Computed values

Within r²SCAN+rVV10, LiCaSiPN4 (space group I-4) is found to have a D_calc of 3.15 g/cm3, a decomposition energy (negative if stable) of 9 meV per atom and an E_coh of 5.21 eV per atom. trigonal Be₈Cu₃Mo (space group P3m1) was studied in DFT (r2SCAN), where its D_calc equals 5.31 g/cm3, its E_coh equals 4.03 eV per atom and its electronic DOS g(E_F) equals 0.341 per eV per atom. NaNbO2(OH)2 (space group Fdd2) was studied in DFT-PBEsol, where its D_calc equals 3.93 g/cm3. tetragonal Br₂Ho₄O₅ (space group P4̄m2) was studied in r²SCAN+D4, where its D_calc equals 7.62 g/cm3. Within DFT-PBE, hexagonal PRuTh (space group P6₃/mmc) is found to have a D_calc of 10.22 g/cm3, a decomposition energy (negative if stable) of 35 meV per atom, an E_coh of 6.55 eV per atom and an electronic DOS g(E_F) of 1.11 per eV per atom. Cd3TeO6 (space group P21/c) was studied in r²SCAN+rVV10, where its D_calc equals 7.51 g/cm3, its decomposition energy (negative if stable) equals -55 meV per atom and its E_coh equals 3.73 eV per atom. Within DFT (r2SCAN), hexagonal BiIn₂Ni₃ (space group P6/mmm) is found to have a D_calc of 9.64 g/cm3, a decomposition energy (negative if stable) of 75 meV per atom, an E_coh of 3.58 eV per atom and an electronic DOS g(E_F) of 0.67 per eV per atom. rock-salt CsCl (space group Fm-3m) was studied in r²SCAN+rVV10, where its D_calc equals 3.37 g/cm3, its decomposition energy (negative if stable) equals 39 meV per atom and its E_coh equals 3.35 eV per atom. Measurements on it find a density of 3.23 g/cm³ (halite type, high-temperature phase). Measurements on CsCl (Pm-3m) find a cohesive energy of 151.3 kcal/mol. triclinic strontium lithium aluminum nitride (space group P1̄) was studied in DFT (r2SCAN), where its D_calc equals 3.72 g/cm3, its decomposition energy (negative if stable) equals -16 meV per atom and its E_coh equals 5.07 eV per atom. When LiSrAl3N4 (P-1) is measured, the density is 3.67 g/cm³ (Eu2+-activated phosphor). Within r²SCAN+rVV10, B2 AlPt is found to have a D_calc of 12.89 g/cm3, a decomposition energy (negative if stable) of 124 meV per atom, an E_coh of 5.88 eV per atom and an electronic DOS g(E_F) of 0.31 per eV per atom. Measurements on AlPt (P213) find a density of 12.8 g/cm³ (X-ray). orthorhombic BrCl₂ (space group Cmce) was studied in r²SCAN+rVV10, where its D_calc equals 3.01 g/cm3, its decomposition energy (negative if stable) equals 25 meV per atom and its E_coh equals 1.50 eV per atom. hexagonal AuRbTe (space group P6₃/mmc) was studied in r²SCAN+rVV10, where its D_calc equals 6.92 g/cm3, its decomposition energy (negative if stable) equals -48 meV per atom, its E_coh equals 3.12 eV per atom and its electronic DOS g(E_F) equals 0.02 per eV per atom. Tl2IBr (space group Pmma) was studied in rev-vdW-DF2, where its D_calc equals 6.99 g/cm3. Within r²SCAN+rVV10, potarite (HgPd) is found to have a D_calc of 14.85 g/cm3, a decomposition energy (negative if stable) of -35 meV per atom, an E_coh of 2.86 eV per atom and an electronic DOS g(E_F) of 0.24 per eV per atom. Experimentally, HgPd (P4/mmm) has a density of 15.09 g/cm³ (potarite, calculated from cell, X-ray). Within r²SCAN+U, monoclinic F₆MoNa₃ (space group P2₁/c) is found to have a D_calc of 3.53 g/cm3 and a decomposition energy (negative if stable) of -27 meV per atom. TaVAl6 (space group P4/mmm) was studied in DFT (r2SCAN), where its D_calc equals 5.43 g/cm3, its decomposition energy (negative if stable) equals 5 meV per atom, its E_coh equals 4.62 eV per atom and its electronic DOS g(E_F) equals 0.15 per eV per atom.